First-principles data

According to RPBE at r2SCAN's lattice, antisite C on the Si sublattice complexed with a Si-site vacancy in 4H-silicon carbide (4H polytype, charge -2, Cs symmetry, local vibrational mode: the 3rd highest of 4 found about its light atoms, mainly a stretch of C-C, in a phonon gap) (remark: its lab check passed, but had no case like this; the ground state's spin is unsure; further local modes may be missing) has a harmonic wavenumber ν̃ of 690 cm-1.
According to DFT (PBEsol), the band of the N-H stretch of weakly hydrogen-bonded NH2 bonded to Hf and Si (the higher in wavenumber of 2 such; one mode per cell) at the reacting site after the step N-H* + HfBr4 → N-HfBr3* + HBr on β-Si₃N₄(0001) surface terminated with 6.0 NH₂ and 6.0 NH per nm² (1.5 nm² cell) (remark: such values missed their lab check in r2SCAN+rVV10; the product may have lower forms) has a band position (harmonic approximation) of 3403 cm-1.
At the HSE06 at r2SCAN's lattice level, a C substitutional on As in zinc-blende aluminum arsenide (space group F-43m) (charge -1, Td symmetry, local vibrational mode: the highest of 4, 3-fold degenerate) shows a harmonic vibrational frequency (64-site supercell, single k-point) of 609 cm-1.
At the rev-vdW-DF2 level, the band of the Si-O stretch of O bonded to two Ga and Si (one mode per cell) at the reacting site after the step SiMe3(NMe2) → SiMe3* + NMe2* on bare β-Ga2O3(010) (1.4 nm² cell) (remark: such values missed their lab check in r2SCAN+rVV10; the product may have lower forms) shows a band position (harmonic approximation) of 750 cm-1.
At the DFT (PBEsol) level, the band of the Si-H stretch of SiH2 bonded to N and O (the lower in wavenumber of 2 such; one mode per cell) at the reacting site before the step O-H* + O-SiH2(NHtBu)* → (O)2SiH2* + tBuNH2 (earlier: SiH2(NHtBu)2 binds at O-H and loses NHtBu as tBuNH2) on InGaZnO₄ (amorphous, surface OH: 6.9 nm⁻²) (1.2 nm² cell) (remark: such values missed their lab check in r2SCAN+rVV10; one small patch, and a learned potential made the glass) shows a band position (harmonic approximation) of 2106 cm-1.
At the rev-vdW-DF2 level, the band of the C-H stretch of CH3 bonded to Si and W (the lower in wavenumber of 2 such; 2 modes per cell) at the reacting site after the step SiMe3(NMe2) → SiMe3* + NMe2* on pristine W(110) (1.1 nm² cell) (remark: such values missed their lab check in r2SCAN+rVV10; the product may have lower forms) shows an intensity-weighted average harmonic wavenumber of 2514 cm-1.
According to r2SCAN+rVV10, the band of the bend of CH bonded to two C and Co (the 6th highest in wavenumber of 6 such; 5 modes per cell) at the reacting site after the step CoCp(CO)2 → Co(C5H5)(CO)* + CO* on bare Mo(110) (1.1 nm² cell) (remark: such values missed their lab check in r2SCAN+rVV10; the product may have lower forms) has an intensity-weighted average harmonic wavenumber of 829 cm-1 and a vibrational wavenumber in the harmonic approximation with hydrogen exchanged for deuterium of 686 cm-1.
At the r2SCAN+rVV10 level, the band of the antisymmetric N-C stretch of CH2 bonded to C and N (mixed with the rock of CH3 bonded to C; rock of CH2 bonded to C and N; one mode per cell) at the reacting site after the step O-SiMe3* + SiH2(NEt2)2 → O-SiH2(NEt2)* + SiMe3(NEt2) (earlier: SiMe3(NMe2) binds at O-H and loses NMe2 as HNMe2) on hydroxylated (101) face of α-cristobalite SiO₂ with 4.9 OH nm⁻² present as single silanols (1.6 nm² cell) (remark: such values missed their lab check in r2SCAN+rVV10; the product may have lower forms) shows a band position (harmonic approximation) of 1168 cm-1.
According to DFT (r2SCAN), P on Te's site in ZnTe (space group F-43m) (charge -1, Td symmetry, local vibrational mode: the highest of 2, 3-fold degenerate) has a harmonic wavenumber ν̃ of 343 cm-1 and a harmonic vibrational frequency (64-site supercell, single k-point) of 342 cm-1.
According to PBEsol at r2SCAN's lattice, a C substitutional on O complexed with a Si substitutional on Hf in ferroelectric orthorhombic hafnium oxide (charge +1, at a 4-fold site of O, C1 symmetry, local vibrational mode: the 2nd highest of 4, mainly a stretch of O-Si) (remark: its lab check passed, but had no case like this) has a harmonic wavenumber ν̃ of 848 cm-1.
According to DFT (PBEsol), the band of the torsion of CH3 bonded to N (mixed with the skeletal bend at Ir bonded to 9 Ir and N; skeletal bend at N bonded to two C and two Ir; one mode per cell) at the reacting site after the step SiMe3* → SiMe2* + Me* (earlier: SiMe3(NMe2) dissociates at its bond to NMe2) on pristine Ir(111) (1.0 nm² cell) (remark: such values missed their lab check in r2SCAN+rVV10; the product may have lower forms) has a band position (harmonic approximation) of 335 cm-1.
At the RPBE at r2SCAN's lattice level, a Mn substitutional on Ga complexed with a P substitutional on N in wurtzite gallium nitride (space group P6₃mc) (charge +2, C3v symmetry, local vibrational mode: the 2nd highest of 2, 2-fold degenerate, in a phonon gap) (remark: its lab check passed, but had no case like this) shows a harmonic wavenumber ν̃ of 413 cm-1.
According to DFT (PBEsol), the band of the wag of CH2 bonded to three Ru (one mode per cell) at the reacting site after the step Me* → CH2* + H* (earlier: Me is adsorbed alone) on pristine Ru(0001) (1.0 nm² cell) (remark: such values missed their lab check in r2SCAN+rVV10; the product may have lower forms) has a band position (harmonic approximation) of 650 cm-1.
According to PBEsol at r2SCAN's lattice, an Al substitutional on Ti complexed with an interstitial H atom in antiferrodistortive strontium titanate (charge 0, C1 but nearly Cs symmetry, local vibrational mode: the highest of 3, mainly a stretch of O-H) (remark: the perfect host has unstable modes in r2SCAN) has a harmonic wavenumber ν̃ of 3304 cm-1.
According to HSE06 at r2SCAN's lattice, an Al substitutional on Zr complexed with a C substitutional on O in HZO (HfZrO₄) (space group Pc) (polar orthorhombic phase, Hf and Zr in alternate (001) planes, charge +3, at a 3-fold site of O, C1 symmetry, local vibrational mode: the 2nd highest of 3, an asymmetric O-C-O stretch) (remark: its lab check passed, but had no case like this) has a harmonic wavenumber ν̃ of 1332 cm-1.
According to hybrid DFT (HSE06), a Mo-site vacancy complexed with an interstitial H atom in molybdenite (molybdenum disulfide) (space group P6₃/mmc) (2H polytype, at the measured lattice, charge -3, Cs symmetry, local vibrational mode: the 2nd highest of 3, a bend or wag of H across its bond to S) (remark: the structure may be metastable in r2SCAN) has a harmonic wavenumber ν̃ of 683 cm-1.
At the r2SCAN+rVV10 level, the band of the bend of H bonded to Si and Sn (the higher in wavenumber of 2 such; one mode per cell) at the reacting site after the step SnH4(g) → SnH3* + H* (at neighbouring atoms of two dimers in one row (bare Si and bare Ge)) on clean Si(001)-(2×1) surface (2.4 nm² cell) (remark: the product may have lower forms) shows a band position (harmonic approximation) of 664 cm-1 and a vibrational wavenumber in the harmonic approximation with hydrogen exchanged for deuterium of 470 cm-1.
At the DFT (PBEsol) level, the band of the symmetric Ru-C stretch of C bonded to O and Ru (mixed with the skeletal bend at C bonded to O and Ru; one mode per cell) at the reacting site after the step Ru(chd)(CO)3 → Ru(chd)(CO)2* + CO (chd = 1,3-cyclohexadiene) on hydroxylated α-Al₂O₃(0001) slab bearing 15.3 bridging OH per square nanometer of surface (1.4 nm² cell) (remark: such values missed their lab check in r2SCAN+rVV10; the product may have lower forms) shows a band position (harmonic approximation) of 483 cm-1.
According to RPBE at r2SCAN's lattice, a Mg substitutional on Ga complexed with an O substitutional on P in zinc-blende gallium phosphide (charge 0, C3v symmetry, local vibrational mode: the 2nd highest of 2, 2-fold degenerate, in a phonon gap) (remark: its lab check passed, but had no case like this; the cell may be too small) has a harmonic vibrational frequency (64-site supercell, single k-point) of 280 cm-1.
According to DFT (r2SCAN), an O substitutional on Se complexed with a Ta substitutional on W in 2H-tungsten diselenide (2H polytype, at the measured lattice, charge -1, Cs symmetry, local vibrational mode: the 3rd highest of 4) has a harmonic wavenumber ν̃ of 485 cm-1 and a harmonic LVM frequency with the defect's ¹⁶O replaced by ¹⁸O of 459 cm-1.
At the RPBE at r2SCAN's lattice level, an Al substitutional on Ge complexed with a N substitutional on O in alpha-quartz germanium dioxide (space group P3₁21) (charge +1, C1 symmetry, local vibrational mode: the 3rd highest of 5 found about its light atoms, in a phonon gap) (remark: its lab check passed, but had no case like this) shows a harmonic wavenumber ν̃ of 405 cm-1.
At the rev-vdW-DF2 level, the band of the symmetric C-H stretch of CH3 bonded to Si (3 modes per cell) at the reacting site before the step SiMe3* → SiMe2* + Me* (earlier: SiMe3(NMe2) dissociates at its bond to NMe2) on pristine Al(111) (1.1 nm² cell) (remark: such values missed their lab check in r2SCAN+rVV10) shows an intensity-weighted average harmonic wavenumber of 2919 cm-1.
At the r2SCAN+rVV10 level, a gain peak (mostly the antisymmetric N-C stretch of CH3 bonded to N) in the infrared difference spectrum (after less before, reacting groups only, field normal to the surface, 20 cm-1 line width) of the step O-H* + Hf(NMe2)4 → O-Hf(NMe2)3* + HNMe2 on (10-10) surface of AlN with one OH group bonded to each outermost aluminum and one hydrogen atom to each outermost nitrogen (0.9 nm² cell) (remark: noisy force constants; the product may have lower forms) shows a band position (harmonic approximation) of 1172 cm-1.
According to DFT (r2SCAN), a Si substitutional on Zn complexed with a Sn substitutional on Zn in wurtzite zinc oxide (charge +2, Cs symmetry, local vibrational mode: the 4th highest of 6, mostly of atoms other than the defect's Si) (remark: its lab check passed, but had no case like this) has a harmonic wavenumber ν̃ of 777 cm-1 and a harmonic wavenumber for ²⁸Si → ³⁰Si isotopic substitution at the Si atom of the defect of 775 cm-1.
At the DFT (r2SCAN) level, N on O's site next to a vacancy of La in hexagonal La2O3 (space group P-3m1) (charge +1, at a 4-fold site of O, C1 symmetry, local vibrational mode: the 3rd highest of 3) (remark: its lab check passed, but had no case like this) shows a harmonic wavenumber ν̃ of 674 cm-1 and a harmonic wavenumber after ¹⁴N → ¹⁵N isotopic substitution at the defect N atom of 671 cm-1.